First-principles data

| Compound | Symmetry | System | Theory | Remark | Slope of the defect formation energy versus biaxial strain in the (001) plane (tensile positive) for charge state 0 [meV/%] | Formation energy change per unit tensile strain under [100] uniaxial stress, defect charge 0 [meV/%] |
|---|---|---|---|---|---|---|
| HfO2 | Pca21 | Y on Hf's site next to a vacancy of O, in its lowest form at each charge | DD-r2SCAN | the supercell may bias an open shell's anisotropy; not checked against measurements | -60 | -18 |